First-principles data

We ran r2SCAN on N-melilite La2Si3N4O3(100) surface (11.7 Å thick film) (remark: doubtful: it includes the strain energy of another functional's geometry) and found that its E_surf is 2.38 J/m².
We ran PBEsol on C54-TiSi2(100) surface (4.8 Å thick film) (remark: doubtful: it includes the strain energy of another functional's geometry) and found that its E_surf is 2.18 J/m².
When VTaC2(10-10) surface (R-3m) (5.3 Å thick film) is calculated with PET-OMat-S (machine-learned potential), the E_surf is 3.01 J/m².
When TaGeC2(10-10) surface (P6_3mc) (8.4 Å thick film) is calculated with PET-OMAD-S (machine-learned potential), the E_surf is 1.59 J/m².
When InAlO3(11-20) surface (R3c) (10.3 Å thick film) is calculated with PBE+D3 (remark: doubtful: it includes the strain energy of another functional's geometry), the E_surf is 1.59 J/m².
When In2NP(11-20) surface (P3m1) (7.6 Å thick film) is calculated with LDA (remark: doubtful: it includes the strain energy of another functional's geometry), the E_surf is 0.58 J/m².
We ran PBE on the (001) surface of rock-salt TiN (Fm-3m) (4.3 Å film) and found that its E_surf is 1.34 J/m².
We ran PET-MAD-S 1.6 (machine-learned potential) on Ta3CN2(010) surface (Amm2) (13.7 Å thick film) and found that its E_surf is 3.07 J/m².
We ran LDA on MgAgAs-type ScAuSn(110) surface (6.9 Å thick film) (remark: doubtful: it includes the strain energy of another functional's geometry) and found that its E_surf is 1.60 J/m².
We ran PET-MAD-S 1.6 (machine-learned potential) on rock-salt PbSe(001) surface (15.4 Å thick film) and found that its E_surf is 0.26 J/m².
When beta-GaN(110) surface (6.4 Å thick film) is calculated with PET-OMat-S (machine-learned potential), the E_surf is 1.72 J/m².
We ran PBE on Mo3Sn(0001) surface (P6_3/mmc) (4.7 Å thick film) (remark: doubtful: it includes the strain energy of another functional's geometry) and found that its E_surf is 1.37 J/m².
When Sc4YN5(100) surface (C2/m) (4.7 Å thick film) is calculated with r2SCAN, the E_surf is 3.41 J/m².
We ran PBE on B1 ZrN(001) surface (6.9 Å thick film) and found that its E_surf is 1.38 J/m².
When KO3Cl phase II(11-20) surface (R3m) (8.6 Å thick film) is calculated with r2SCAN+D3(BJ), the E_surf is 0.27 J/m².
We ran PBE on the (100) surface of Ni3Fe (I4/mmm) (5.3 Å film) and found that its E_surf is 2.30 J/m².